First-principles data

1. bare Ru(0001), reaction RuCp2 → C10H9Ru* + H* (by C-H scission; RuCp2 = bis(cyclopentadienyl)ruthenium) at a full inhibitor layer of aniline (bound by aniline → C6H6N* + ½ H2; 1.9 per nm²), 1.57 nm² cell: r2SCAN+rVV10 interatomic distance between the reacting carbon and hydrogen atoms at the transition state 1.45 Å, interatomic distance between the reacting hydrogen and ruthenium atoms at the transition state 1.68 Å, interatomic distance between the reacting carbon and ruthenium atoms at the transition state 2.13 Å
2. bare W(110), reaction HfCp(NMe2)3 → C11H22HfN3* + H* (by C-H scission; HfCp(NMe2)3 = (cyclopentadienyl)tris(dimethylamido)hafnium) at a full inhibitor layer of butanoic acid (bound by nPrCOOH → C4H7O* + O* + ½ H2; 4.0 per nm²), 1.48 nm² cell: r2SCAN+rVV10 interatomic distance between the reacting carbon and hydrogen atoms at the transition state 1.70 Å, interatomic distance between the reacting hydrogen and tungsten atoms at the transition state 2.04 Å, interatomic distance between the reacting carbon and tungsten atoms at the transition state 3.30 Å